Simulation summary

Within r²SCAN+rVV10, AgGaSe₂(101) on an InP(110) substrate is found to have a work of separation of 0.648 J/m², a shortest distance across of 2.40 Å and an interface dipole of 0.198 eV.

Within HSE06 + SOC, the interface of ZnₓCd₁₋ₓTe (x = 0.125) with Hg₀.₅₆₂₅Mg₀.₄₃₇₅S₀.₁₂₅Se₀.₁₂₅Te₀.₇₅ grown on Zn₀.₂₅Cd₀.₇₅Te(001) is found to have an electron barrier from the first layer into the second of -0.522 eV, a hole barrier from the first layer into the second of 0.0851 eV, a calculated first layer's gap of 1.30 eV and a calculated second layer's gap of 0.867 eV.

monolayer WSSe (Se side down)/Pb(100) was studied in r²SCAN+rVV10, where its unrelaxed work of separation equals 0.343 J/m², its spacing equals 3.47 Å, its work function of the contact equals 3.94 eV and its change of vacuum level on adding the sheet equals 0.844 eV.

Within r²SCAN+rVV10, tetragonal YSi₂(103) on an As(0001) substrate, fit 2 is found to have a work of separation of 0.554 J/m², a shortest distance across of 2.45 Å and a contact potential of -0.0322 eV.

Within r²SCAN+rVV10, La(111) on CaO(001) (rock salt structure) is found to have a spacing of 2.69 Å.

AgMg(110) on TiN(001) was studied in r²SCAN+rVV10, where its work of separation equals 1.19 J/m², its work of adhesion (at most twice the metal's surface energy) equals 1.19 J/m², its contact angle equals 84.5 degrees and its spacing equals 2.60 Å.

Within r²SCAN+rVV10, α-W(100) on a Sr₄P₂O(001) substrate (remark: this method failed a lab check: work of separation) is found to have a work of separation of 1.62 J/m².

Within r²SCAN+rVV10, Mg(0001) on a PtSe₂(0001) substrate is found to have a work of separation of 0.774 J/m², a shortest distance across of 2.65 Å and a contact potential of -1.08 eV.

a film of BaWO₄(001) on Mg₃P₂(100) was studied in r²SCAN+rVV10 with HSE06 band edges, where its valence offset (film less substrate) equals -3.89 eV and its conduction offset (film less substrate) equals 0.0998 eV.

Within r²SCAN+rVV10, In(101) on La₂SiO₅(1̄01) is found to have a spacing of 2.28 Å.

hexagonal Si₃N₄(101̄0) on a Ca₃WO₆(101̄) substrate was studied in r²SCAN+rVV10, where its work of separation equals 2.72 J/m², its shortest distance across equals 1.65 Å and its interface dipole equals 1.41 eV.

HfGe₂ on top of CdTe(110) was studied in r²SCAN with HSE06 band edges (remark: this method failed a lab check: a barrier's change between two contacts on one III–V crystal; this method failed a lab check: a barrier's change between two nitrides or other such compounds on Si or Ge), where its electron barrier equals 0.297 eV and its hole barrier equals 0.946 eV.